Calculated properties

According to DFT-r2SCAN, As replacing O in monoclinic hafnium oxide (oxygen site having 3 hafnium neighbours, mean distance 2.08 Å, excess of spin-up over spin-down worth 1 μB at charge 0 and 0 μB at charge -1) (remark: one charge is never the lowest (negative U)) has a mass-weighted displacement ΔQ between the charge states (0/-1) of 2.33 amu^½ Å and a largest displacement of an atom between the charge states (0/-1) of 0.14 Å.